DFT results

Sc4PAsSb2 (P2/m) was studied in PET-OMat-S (machine-learned potential), where its bulk modulus B equals 76 GPa.
Al6P3As2Sb (Pmm2) was studied in PBEsol, where its cell volume per atom equals 22.5 Å^3/atom.
Within r2SCAN, Ag2HgSiSe4 (Pmn21) is found to have a theoretical density of 6.115 g cm⁻³, a mean nearest-neighbour distance of 2.414 angstrom, a cell parameter a of 8.098 angstrom, a lattice constant b of 7.336 angstrom, a lattice constant c of 6.951 angstrom and a first-shell ⟨d⟩ at the Se site of 2.291 angstrom.
MoSiC2 (P3m1) was studied in PBEsol, where its bulk modulus B equals 230 GPa.